First-principles data

Si (silicon), tin-vacancy complex (SnSi–VSi), charge +1, spin 1/2, about C2h symmetry, nucleus: Sn with 6 Si at 2.87 to 2.89 Å, part of the defect, 2.87 Å from the atom with the most spin / PBEsol on HSE06 geometries (remark: sensitive to the k-mesh) / spin density integrated over the atom's Voronoi cell: 0.013 electrons
4H-SiC (P63mc), Cu on Si's site, 4H polytype, charge +1, spin 1, on the hexagonal site of Si, about C1 symmetry, nucleus: C with 3 Si at 1.87 Å and 1 Cu at 2.02 Å, with the most spin, mean of 2 alike / r2SCAN on HSE06 geometries / spin density integrated over the atom's Voronoi cell: 0.372 electrons
alpha-quartz silica, scandium substitutional on silicon (ScSi), charge +1, spin 1, about C1 symmetry, nucleus: Si with 4 O at 1.61 to 1.66 Å, 1.66 Å from the atom with the most spin / HSE06 (remark: a lower, rearranged state exists) / spin density integrated over the atom's Voronoi cell: 0.002 electrons / PAW-sphere s spin population of the atom: -0.004 electrons / PAW-sphere p spin population of the atom: -0.006 electrons / d-projected spin magnetization within the atom's PAW sphere: 0.005 electrons
beta-silicon nitride, missing silicon atom (VSi), charge -1, spin 1/2, about C1 symmetry, nucleus: Si with 4 N at 1.69 to 1.74 Å, 1.69 Å from the atom with the most spin / r2SCAN on HSE06 geometries / spin density integrated over the atom's Voronoi cell: 0.007 electrons
cubic Y2O3 (Ia-3), vacancy of Y, charge +1, spin 1, on the Y site with 6 O at a mean 2.28 Å, about C1 symmetry, nucleus: Y with 6 O at 2.21 to 2.33 Å, 2.28 Å from the atom with the most spin / r2SCAN on HSE06 geometries (remark: the state is in doubt) / spin density integrated over the atom's Voronoi cell: -0.012 electrons
baddeleyite-type hafnia, carbon–vacancy complex (CO–VO), charge -1, spin 1/2, on the O site with 4 Hf at a mean 2.20 Å and the O site with 3 Hf at a mean 2.08 Å, about C1 symmetry, nucleus: Hf with 6 O at 2.03 to 2.24 Å, with the most spin / DD-PBE0 on HSE06 geometries / spin density integrated over the atom's Voronoi cell: 0.322 electrons
GaP (gallium phosphide), phosphorus self-interstitial (P_i), charge 0, spin 1/2, about Cs symmetry, nucleus: P with 1 P at 2.10 Å and 1 Ga at 2.24 Å, part of the defect and with the most spin / DD-PBE0 on HSE06 geometries / spin density integrated over the atom's Voronoi cell: 0.516 electrons
Ge (germanium), substitutional nitrogen (NGe), at the measured lattice, charge 0, spin 1/2, about C3v symmetry, nucleus: Ge with 1 N at 2.12 Å and 3 Ge at 2.49 to 2.50 Å, with the most spin, mean of 3 alike / DD-PBE0 on HSE06 geometries (remark: probably depends on the cell's size; sensitive to the k-mesh) / spin density integrated over the atom's Voronoi cell: 0.076 electrons